Compound  Case  Theory  Remark  Result
OH-terminated m-HfO2(-111) (terminal OH: 2.3 nm⁻², bridging OH: 2.3 nm⁻²)  N atom (in C4H12NSi; bonded to 2 C and Si, and to Hf of the surface) of the adsorbed product of the step O-H* + SiH2(NEt2)2 → O-SiH2(NEt2)* + HNEt2, coverage 0.76 × 10¹⁴ cm⁻²  HSE06 ΔSCF on r2SCAN+rVV10 geometries  its lab check passed, but had no case like this; the product may have lower forms  EB(N 1s) (adsorbate-free surface E_vac = 0, calibrated to one experimental line) 403.84 eV
(111) surface of TiN with a full NH overlayer where the next nitrogen layer would lie  surface N atom (bonded to 2 Ti; accepting an H bond from O; level with the adsorbate-free surface's top heavy atom) beside reacted O3 (split into HO2 (with H from the slab, on Ti) and O (on Ti)), coverage 1.08 × 10¹⁴ cm⁻²  r2SCAN ΔSCF on r2SCAN+rVV10 geometries  its lab check passed, but had no case like this; an idealized termination; other products may be lower  N 1s BE (vs. EF, one-point calibration to experiment) 395.33 eV; N 1s binding energy shift relative to the substrate peak -1.89 eV; ΔBE_initial(N 1s) vs. substrate peak -1.96 eV; final-state term of ΔEB(N 1s) relative to the substrate peak 0.07 eV
clean β-Si3N4(0001) surface  surface N atom (bonded to H and 2 Si; 0.3 Å below the adsorbate-free surface's top heavy atom) beside reacted Ta(NMe2)5 (split into C8H23N4Ta (on N and Si), H (on N) and C2H6N (on Si)), coverage 0.67 × 10¹⁴ cm⁻²  PBEsol ΔSCF on r2SCAN+rVV10 geometries  its lab check passed, but had no case like this; the surface is metastable, as it has a lower form; other products may be lower  EB(N 1s) (adsorbate-free surface E_vac = 0, calibrated to one experimental line) 403.52 eV; N 1s binding energy shift relative to the substrate peak 0.71 eV
AlN(10-10) fully covered with Al-NH2 and N-H groups (one NH2 per top Al, one H per top N)  N atom (in C6H18N3Sn; bonded to 2 C and Sn; one of 2 alike) of the adsorbed product of the step N-H* + Sn(NMe2)4 → N-Sn(NMe2)3* + HNMe2, coverage 1.08 × 10¹⁴ cm⁻²  HSE06 ΔSCF on r2SCAN+rVV10 geometries  its lab check passed, but had no case like this; the product may have lower forms  EB(N 1s) (adsorbate-free surface E_vac = 0, calibrated to one experimental line) 401.34 eV; N 1s binding energy shift relative to the substrate peak 0.40 eV
clean Cu(111)  N atom (in C2H6N; bonded to 2 C, and to 2 Cu of the surface) of reacted Sn(NMe2)4 (split into C6H18N3Sn (on Cu) and C2H6N (on Cu)), coverage 0.67 × 10¹⁴ cm⁻²  r2SCAN ΔSCF on r2SCAN+rVV10 geometries  its lab check passed, but had no case like this; other products may be lower  N 1s BE (vs. EF, one-point calibration to experiment) 397.61 eV
clean W(110)  N atom (in H3N2; bonded to H and N, and to 2 W of the surface) of the adsorbed product of the step N2H4 → NHNH2* + H* (N2H4 dissociates at a bond to H), coverage 0.88 × 10¹⁴ cm⁻²  r2SCAN ΔSCF on r2SCAN+rVV10 geometries  its lab check passed, but had no case like this; the product may have lower forms  N 1s BE (vs. EF, one-point calibration to experiment) 399.52 eV
Ru(0001) with 1 ML of H in fcc sites  N atom (bonded to 2 H and C, and to Ru of the surface; donating an H bond to O) of intact adsorbed (3-aminopropyl)triethoxysilane, coverage 0.63 × 10¹⁴ cm⁻²  r2SCAN ΔSCF on r2SCAN+rVV10 geometries  its lab check passed, but had no case like this; at best metastable, as a reacted form is lower  N 1s BE (vs. EF, one-point calibration to experiment) 399.10 eV
GaN(10-10), with one NH2 on each top Ga and one H on each top N  surface N atom (bonded to 3 H and Ga; donating an H bond to N, donating an H bond to O; 0.1 Å above the adsorbate-free surface's top heavy atom) beside reacted acetic acid (split into C2H3O2 (with no bond to the surface) and H (on N)), coverage 1.01 per nm²  r2SCAN ΔSCF on r2SCAN+rVV10 geometries  its lab check passed, but had no case like this; other products may be lower  EB(N 1s) (adsorbate-free surface E_vac = 0, calibrated to one experimental line) 403.87 eV; N 1s binding energy shift relative to the substrate peak 2.80 eV; ΔBE_initial(N 1s) vs. substrate peak 1.14 eV; final-state term of ΔEB(N 1s) relative to the substrate peak 1.66 eV
TaN(001)/a-HfO2/TaN(001) MIM structure with 4.8 added oxygen atoms per nm²  N atom (bonded to 5 Ta at 2.18 to 2.29 Å; 3.2 Å from the defect's centre; in the electrode's outer plane) at N on O's site (2.1 Å into the amorphous HfO2 from the electrode's outer plane) in a stack  PBEsol ΔSCF on r2SCAN geometries  atoms' shifts narrowly missed their lab check; one small model of the interface; the stack has a lower, rebuilt form; includes a wider rearrangement of the stack  Fermi-level-referenced N 1s binding energy (calibrated with one measured line) 398.05 eV; EB(N 1s) − mean EB(N 1s, defect-free electrode interior) -0.25 eV; nitrogen 1s chemical shift excluding final-state screening, referred to the average photoemission line inside the electrode when the defect is not present -0.27 eV; core-hole relaxation part of the N 1s chemical shift with respect to the average line inside the electrode in the pristine structure 0.02 eV
a-Si2N2O terminated by NH2 (1.7 nm⁻²), OH (3.4 nm⁻²) and NH (3.4 nm⁻²)  surface N atom (bonded to 2 H, and to O of the adsorbate; donating an H bond to O; 0.7 Å above the adsorbate-free surface's top heavy atom) beside reacted O3 (split into O2 (on Si) and H2NO (with NH2 from the slab, with no bond to the surface)), coverage 0.85 × 10¹⁴ cm⁻²  PBEsol ΔSCF on r2SCAN+rVV10 geometries  its lab check passed, but had no case like this; one small patch, and a learned potential made the glass; the surface is metastable, as it has a lower form; other products may be lower; less sure, as electrons probably drifted into a level that the hole pulls down  EB(N 1s) (adsorbate-free surface E_vac = 0, calibrated to one experimental line) 406.45 eV; N 1s binding energy shift relative to the substrate peak 4.16 eV
clean Pd(111)  N atom (bonded to 2 C, and to Pd of the surface) of intact adsorbed pyridine, coverage 0.95 × 10¹⁴ cm⁻²  RPBE ΔSCF on r2SCAN+rVV10 geometries  its lab check passed, but had no case like this  N 1s BE (vs. EF, one-point calibration to experiment) 397.86 eV
chlorinated alpha-Al2O3 (0001) with 5.1 terminal Cl per nm² plus 5.1 bridging OH per nm²  N atom (in C6H18N3Zr; bonded to 2 C and Zr; one of 2 alike) of the adsorbed product of the step O-H* + Zr(NMe2)4 → O-Zr(NMe2)3* + HNMe2, coverage 0.73 × 10¹⁴ cm⁻²  PBEsol ΔSCF on r2SCAN+rVV10 geometries  its lab check passed, but had no case like this; the product may have lower forms  EB(N 1s) (adsorbate-free surface E_vac = 0, calibrated to one experimental line) 405.00 eV